1. Sc3Si in Pm-3m, on the lattice of Sc3Ga: r2SCAN meta-GGA average nearest-neighbor distance ⟨dNN⟩ 3.095 angstrom, Si-site bond length averaged over the 12 nearest neighbours 3.095 angstrom
2. BaSeI in Immm, on the lattice of BaTeI: r2SCAN meta-GGA average nearest-neighbor distance ⟨dNN⟩ 3.143 angstrom, mean distance between the Se site and its first-shell neighbors 2.397 angstrom
3. rhombohedral AlBN₂ in No. 160, shear strain of +1.5% between the [11̄00] and [0001] directions: r2SCAN meta-GGA average nearest-neighbor distance ⟨dNN⟩ 1.651 angstrom, minimum first-shell distance around N 1.519 angstrom, longest N bond length in the first coordination shell 1.875 angstrom
4. orthorhombic In₅As₃SO₂ in No. 25, under uniaxial strain of +1.6% in the [100] direction, other dimensions fixed: r2SCAN meta-GGA average nearest-neighbor distance ⟨dNN⟩ 2.328 angstrom, minimum first-shell distance around As 2.587 angstrom, longest As bond length in the first coordination shell 2.666 angstrom